Calculated properties

BEEF-vdW gives the (101) surface of Sr5Mg4Zn (space group P4/mmm) (15.9 Å film) (remark: doubtful: it includes the strain energy of another functional's geometry) an E$_{surf}$ of 0.61 J/m^2. r²SCAN-L predicts that B substituting for N in Nb2CN (space group Cmc21) (1 in 8) has a N(E) within ~0.4 eV of E$_{F}$ of 0.616 states/eV per atom. r²SCAN gives Ba$_{6}$RuOsN$_{6}$O (space group R3, rhombohedral) a formation energy of -0.97 eV/atom. TASK predicts that $\mathrm{V_{As}}$[0] in tin arsenide (space group I4mm, tetragonal) (32-atom cell) has a N(E) within ~0.4 eV of E$_{F}$ of 0.264 states/eV per atom. optB88-vdW gives a neutral Al-on-Ga antisite in CrGaAl2 (space group I4/mmm) (32-atom cell) a N(E) within ~0.4 eV of E$_{F}$ of 0.395 states/eV per atom, a total spin magnetic moment of the cell of 0.001 μ_B and a largest atomic spin magnetic moment of 1.778 μ_B. r²SCAN predicts that the (101) facet of Cs2IrCl4Br2 (space group I4/mmm) (film thickness 11.9 Å) has an E$_{surf}$ of 0.08 J/m^2. HSE gives Y$_{4}$As$_{3}$Te (space group Pmmm, orthorhombic) a N(E) within ~0.4 eV of E$_{F}$ of 0.212 states/eV per atom. r²SCAN predicts that the (110) surface of ScZrRuIr (space group F-43m, cubic) (11.4 Å film) has a workfunction of 4.18 eV. MS-PBEl gives the (010) surface of V$_{2}$Ru$_{2}$Ga (space group Cmcm, orthorhombic) (10.6 Å film) (remark: doubtful: it includes the strain energy of another functional's geometry) an E$_{surf}$ of 3.32 J/m^2. BLYP gives the (100) surface of tetragonal perovskite cesium strontium chloride (11.6 Å film) an IP of 6.07 eV. PBEsol+DMFT predicts that $\mathrm{O_{N}}$ (site 1 of 3) in SrMg$_{2}$CrN$_{4}$ (space group Pmn2$_{1}$, orthorhombic) (1 in 16) has a highest long-lived on-site d-electron moment in the paramagnetic (PM) phase of 0.948 μ_B and a max. d-shell μ$_{inst}$ of 1.861 μ_B. GGA-PBEsol predicts that Bi2Ge2O7 (space group C2/m) has an average volume per atom of 14.9 Å3/atom. optB88-vdW predicts that Sn3Ge7Si6 (space group Cm) has a N(E) within ~0.4 eV of E$_{F}$ of 0.056 states/eV per atom. r²SCAN predicts that the (010) surface of CuNbO$_{3}$ (space group P-1, triclinic) (9.0 Å film) has an electron affinity (EA) of 4.00 eV. GGA-PBEsol gives $\mathrm{P_{i}}$[0] in Ga$_{5}$AlP$_{2}$As$_{4}$ (space group P3m1, trigonal) (36-atom cell, from the pure elements) a defect formation energy of 2.38 eV. LAK gives Cd$_{4}$HgSeTe$_{4}$ (space group I-4, tetragonal) (remark: doubtful: it includes the strain energy of another functional's geometry) a formation energy of -0.52 eV/atom. r²SCAN+rVV10 predicts that HgZn$_{2}$Se$_{3}$ (space group Cc, monoclinic) has a computed band gap of 0.79 eV. HISS gives Ba$_{2}$Pd$_{5}$B$_{4}$ (space group C2/m, monoclinic) a N(E) within ~0.4 eV of E$_{F}$ of 0.198 states/eV per atom. DFT-LDA predicts that a (100) film of MoCo$_{2}$Pt (about 7 Å thick) has a net magnetic moment μ of 0.33 μB per atom. GGA-PBEsol predicts that $\mathrm{V_{P}}$[0] (site 3 of 8) in ordered In$_{0.75}$Ga$_{0.25}$P (space group R3m, rhombohedral) (48-atom cell, from the pure elements) (remark: doubtful) has a defect formation energy of 2.40 eV. r²SCAN gives $\mathrm{O_{i}}$[0] in Engel's salt (KMgH$_{9}$C$_{2}$O$_{10}$) (46-atom cell) a computed largest energy gap near the Fermi level of 3.173 eV and a computed gap between the highest occupied and lowest unoccupied levels of 2.362 eV. r²SCAN gives the (010) surface of MgAgInSe$_{3}$ (space group Cm, monoclinic) (8.5 Å film) an electron affinity (EA) of 4.12 eV. HSE gives the (11-20) surface of TiNb$_{2}$Ru$_{3}$ (space group P-3m1, trigonal) (8.8 Å film) a computed band gap of 0.00 eV. r²SCAN gives $\mathrm{In_{Sn}}$ in NbNi$_{2}$Sn (space group Fm-3m, cubic) (1 in 8) a lattice parameter along the a axis of 6.147 angstrom, an average distance from the dopant site to its 8 nearest neighbors of 2.696 angstrom and a ΔV/V (per-atom volumes) of -0.089 %. vdW-DF gives the (11-20) surface of FeIr2Pd (space group R-3m) (4.0 Å film) a net magnetic moment μ of 0.69 μB per atom. vdW-DF3-opt1 gives the (11-20) surface of CaZnGe (space group P6$_{3}$/mmc, hexagonal) (4.2 Å film) a computed band gap of 0.00 eV. HSE predicts that $\mathrm{Cl_{S}}$ (next to 2 S) in NaTlS$_{3}$ (space group Cm, monoclinic) (1 in 18) has a computed largest energy gap near the Fermi level of 1.305 eV and a computed gap between the highest occupied and lowest unoccupied levels of 0.000 eV. GGA-PBEsol predicts that the (010) surface of SrCa$_{2}$Te$_{3}$ (space group Immm, orthorhombic) (16.1 Å film) has an IP of 4.56 eV. HSE predicts that RbBaRhF$_{6}$ (space group F-43m, cubic) has a computed largest energy gap near the Fermi level of 4.721 eV and a computed gap between the highest occupied and lowest unoccupied levels of 4.721 eV. HSE gives $\mathrm{In_{La}}$[0] (18-fold site) in La$_{3}$Au$_{8}$In$_{3}$ (space group C2/m, monoclinic) (28-atom cell, from the pure elements) (remark: doubtful: it includes the strain energy of another functional's geometry) a defect formation energy of 2.59 eV. r²SCAN predicts that the (11-20) surface of MoRu2Co (space group P-6m2) (8.1 Å film) has a net magnetic moment μ of 0.67 μB per atom. r²SCAN predicts that a (101) film of LaPdBi$_{2}$ (about 8 Å thick (on the ordered crystal's own axes), with Sb for the outermost Bi) has a computed band gap of 0.00 eV.